compound; space group; case; theory; remark; result
Sr2Ga3; Cmcm; (001) surface, 4.3 Å film; DFT-HSE06; -; theoretical energy gap 0.00 eV
BaClBr; Pnma; neutral Cl-on-Br antisite, 24-atom cell, from the pure elements; r²SCAN+D4; -; formation energy E_f -0.44 eV
Be2LiNaP2; No. 164; Al on the Be site, on 1 of 8 sublattice sites; r²SCAN+rVV10; -; energy of substitution 1.11 eV
Al3GaSi2O10; Cm; -; evGW@r²SCAN; -; theoretical energy gap 8.35 eV
Ga2InLa4; No. 166; Si on the In site, on 1 of 4 sublattice sites; DFT-r2SCAN; -; energy of substitution -0.15 eV
Ir2Si; No. 62; Zn on the Si site, on 1 of 8 sublattice sites; DFT-r2SCAN; -; mean density of states in a window of roughly ±0.4 eV centred on EF 0.445 states/eV per atom
CsSbSn; No. 186; (11-20) surface, 9.0 Å slab; DFT-PBEsol; -; E_vac − E_VBM 3.49 eV
As6Mo3Nb; No. 8; neutral vacancy on the Mo sublattice (next to 6 As, 3 Mo and 2 Nb), 30-atom simulation cell; HISS; -; mean density of states in a window of roughly ±0.4 eV centred on EF 0.273 states/eV per atom
SiC2N4; Pn-3m; Ru substituting for Si, 1 in 8; r²SCAN+D3(BJ)-ATM; -; energy of substitution 6.76 eV
CrCs2F6Rb; No. 225; -; DFT-PBEsol; -; volume per atom 18.9 A^3/atom
AlMnNb6; No. 200; -; DFT (LDA); -; mean density of states in a window of roughly ±0.4 eV centred on EF 0.794 states/eV per atom
Ni3PtSi4; No. 11; (010) surface, 6.8 Å slab; DFT-HSE06; -; electron work function 4.82 eV
AgAl2LiSe4; No. 82; neutral vacancy on the Al sublattice (site 2 of 2), 32-atom simulation cell; MS0; -; "total spin magnetic moment of the cell 2.999 Bohr magnetons; highest spin moment of any atom 0.334 Bohr magnetons"
As2MoSc6; No. 189; Lu on the Sc site (12-fold site), on 1 of 18 sublattice sites; SevenNet-l3i5 (machine-learned potential); -; energy of substitution 0.29 eV
Ag5Se6Sn; No. 12; neutral Se-on-Ag antisite defect (site 3 of 3), supercell size: 36 atoms, reference: pure elements; r²SCAN+rVV10; -; formation energy E_f 0.62 eV
wolframite-type ScTaO4; P2/c; K substituting for Sc, 1 in 8; LDA+U; -; "total spin magnetic moment of the cell 2 Bohr magnetons; highest spin moment of any atom 0.428 Bohr magnetons"
CrW8; No. 139; -; r²SCAN+rVV10; -; mean density of states in a window of roughly ±0.2 eV centred on EF 0.430 states/eV per atom
CaCu4P2; No. 166; Co on the Cu site (6-fold site), on 1 of 16 sublattice sites; DFT-r2SCAN; -; energy of substitution 0.52 eV
Co2Si3V; No. 160; (11-20) surface, 5.6 Å slab; DFT-r2SCAN; -; "average nearest-neighbour interatomic distance 2.244 Å; extent of the slab's atomic coordinates along the surface normal 3.793 Å; shortest interatomic distance d_min 2.205 Å"
Ca2Mg9Sr; No. 166; -; r²SCAN+D3(BJ)-ATM; -; mean density of states in a window of roughly ±0.4 eV centred on EF 0.562 states/eV per atom
InIr2Nb2; No. 127; (100) surface, 3.8 Å slab; DFT-r2SCAN; -; "average nearest-neighbour interatomic distance 2.690 Å; extent of the slab's atomic coordinates along the surface normal 3.452 Å; shortest interatomic distance d_min 2.636 Å"
W2Co3Ni3; R32; (10-10) surface, 5.8 Å film; DFT-PBEsol; -; electron work function 4.77 eV
CoPt4; I4/mmm; neutral Pt-on-Co antisite, 25-atom cell; DFT-PBEsol; doubtful; total spin magnetic moment of the cell 11.79 Bohr magnetons
Sc5Si3; No. 140; -; DFT-PBEsol; -; mean density of states in a window of roughly ±0.4 eV centred on EF 1.024 states/eV per atom
FePt3Ni4; Immm; (010) surface, 5.6 Å film; r²SCAN+rVV10; doubtful; electron spin polarization in an energy window around EF -76.26 %
Al7As5Sb2; I-4m2; neutral O interstitial, 28-atom cell, from the pure elements; rev-vdW-DF2; doubtful: it includes the strain energy of another functional's geometry; formation energy E_f -2.40 eV
Nb8Pd; I4/mmm; neutral H interstitial, 27-atom cell; DFT-r2SCAN; -; maximum atomic displacement in the host lattice 0.054 Å
vacancy-ordered double perovskite Rb2HfCl6; Fm-3m; (111) surface, 5.8 Å film; TM; doubtful: it includes the strain energy of another functional's geometry; specific surface energy 0.10 J m⁻²
Al5As4N; No. 8; (010) surface, 5.8 Å slab; vdW-DF3-opt2; doubtful: it includes the strain energy of another functional's geometry; specific surface energy 0.88 J m⁻²
O3PdRa; No. 186; neutral vacancy on the O sublattice, supercell size: 30 atoms, reference: pure elements; DFT-HSE06; doubtful: it includes the strain energy of another functional's geometry; formation energy E_f 1.95 eV
Al5GaSb6; No. 25; neutral Ga-on-Sb antisite defect (site 1 of 4), 48-atom simulation cell; r²SCAN+D3(BJ); doubtful; "total spin magnetic moment of the cell 0.250 Bohr magnetons; highest spin moment of any atom 0.042 Bohr magnetons"
AuPt3; No. 123; -; DFT (LDA); -; mean density of states in a window of roughly ±0.4 eV centred on EF 1.254 states/eV per atom